First-principles data

formula & symmetry & method & remark & energy of mixing from KNbS3 and KTaS3 in the R3m structure [meV/atom] \\
\hline
K4TaNb3S12 & R3m & DFT (PBEsol) & doubtful: the cell and its end members may not have kept one structure & -0.216 \\